DFT results

Q: What does DFT-HSE06 give for a vacancy on the C sublattice next to Ge at the Si position (V_C–Ge_Si) in 4H-SiC (lowest formation energy configuration for each q) (remark: not checked against measurements)?
A: The relaxation volume in charge state +2 with the Fermi level at the valence band maximum is 1.8 Å^3, the trace of the relaxation volume tensor for q = +2, EF at the CBM is 2.6 Å^3, the ∂E^f/∂ε_biax, (001) plane, tensile ε > 0, q = +2, EF = VBM is -84 meV/%, the minimum ∂E_form/∂ε over orientations, uniaxial tension along [100] with lateral relaxation, charge state +2, Fermi level at Ev is -57 meV/% and the upper limit over orientations of the formation energy vs. tensile strain slope, uniaxial stress along [100], charge +2, Fermi energy at the valence band edge is -21 meV/%.

Task: estimate the DFT-r2SCAN result for N at the O position next to Ge at the In position (N_O–Ge_In) in c-In2O3 (charge +3, C1 symmetry, local vibrational mode: the highest of 2, mainly a stretch of O-N) (remark: its lab check passed, but had no case like this).
Answer: Δω_harm (¹⁴N → ¹⁵N at the defect N) -18.7 cm^-1 and change in harmonic vibrational frequency on ¹⁸O labelling of one ¹⁶O lying 1.36 Å from the N of the defect -29.1 cm^-1

Task: estimate the r2SCAN+rVV10 result for Ti on the Hf sublattice at the 180° domain boundary on (010) in polar orthorhombic Hf0.5Zr0.5O2 (Pca2_1, No. 29) (defect in charge state 0 at (0, 0, 0) of the nonpolar parent phase's cell, one per 53 Å² of wall, cations ordered in alternate (001) layers, tetragonal pattern conserved, polar layers in registry) (remark: not checked against measurements).
Answer: binding energy of the defect to the domain wall, positive for attraction 0.212 eV and absolute value of the defect energy difference between the two domains 0.000 eV

Q: What does LAK on r2SCAN geometries give for GaAlAs2 (space group P-4m2) in which Mg replaces 3.12% of the Al atoms (3.4×10²⁰ cm⁻³) (non-SOC calculation, ordered alloy host at its undoped r2SCAN lattice constants, periodic neutral impurity array) (remark: the same calculation in HSE06 missed its lab check)?
A: The absorption-edge blueshift is 0.108 eV, the hole optical mass is 0.516 m₀ and the unscreened Drude plasma energy is 0.956 eV.